| Formula | Case | Theory | Remark | Migration energy barrier to a distance of 10 Å, referenced to the lowest site [eV] |
|---|---|---|---|---|
| extra Al atom in ordinary-density amorphous SiO₂ built by bond switching | charge 0, mean over cells | r2SCAN meta-GGA | not checked against measurements; the glass is a bond-switching model | 2.64 |
| isolated Zn atom dissolved in a-SiO₂ (OH:Si = 1:6) | charge 0, mean over cells | r2SCAN+rVV10 on r2SCAN geometries | not checked against measurements; the glass is a bond-switching model; a lower path may be missing | 2.33 |
| an extra Al atom in amorphous Al2SiO5 | charge +3, mean over cells | r2SCAN meta-GGA | not checked against measurements; a learned potential made the glass; a lower path may be missing | 3.02 |
| an extra Mo atom in organosilicate glass (SiCOH) with one methyl group to each Si | charge 0, mean over cells | HSE06 on r2SCAN geometries | not checked against measurements; the glass is a bond-switching model; charge or spin leaves the guest in some cells; an electronic state is unsure; a lower path may be missing | 2.92 |
| an extra Ru atom in amorphous La2O3 | charge +2, mean over cells | PBEsol on r2SCAN geometries | not checked against measurements; a learned potential made the glass; a lower path may be missing; a saddle is unconfirmed; may be too low, as a lower state was found; an electronic state is unsure | 5.02 |
| an extra Mg atom in fluorosilicate glass (SiOF) with 7% F | charge +2, mean over cells | DD-PBE0 on r2SCAN geometries | not checked against measurements; the glass is a bond-switching model | 1.31 |
| extra Mg atom in ordinary-density amorphous SiO₂ built by bond switching | charge +2, mean over cells | r2SCAN meta-GGA | not checked against measurements; the glass is a bond-switching model | 1.18 |
| an extra Ru atom in porous organosilicate glass (SiCOH) with two methyl groups to three Si | charge +1, mean over cells | r2SCAN meta-GGA | not checked against measurements; the glass is a bond-switching model; a saddle is unconfirmed | 0.90 |
| Na interstitial in hydrogenated amorphous silicon carbonitride (a-SiCN:H, 21 at.% H) | charge +1, mean over cells | PBEsol on r2SCAN geometries | not checked against measurements; the glass is a bond-switching model; the guest binds to a flaw of the glass in some cells | 1.63 |
| an extra Ru atom in amorphous HfSiO4 | charge +2, mean over cells | DD-PBE0 on r2SCAN geometries | not checked against measurements; a learned potential made the glass | 2.17 |
| Rh interstitial in a-InGaZnO₄ | charge +2, mean over cells | DD-PBE0 on r2SCAN geometries | not checked against measurements; a learned potential made the glass; charge or spin leaves the guest in some cells; an electronic state is unsure; a lower path may be missing | 2.94 |
| an extra In atom in silicon-rich hydrogenated amorphous silicon nitride (SiN:H) with 13% H | charge +1, mean over cells | HSE06 on r2SCAN geometries | not checked against measurements; the glass is a bond-switching model; an electronic state is unsure; a lower path may be missing | 3.33 |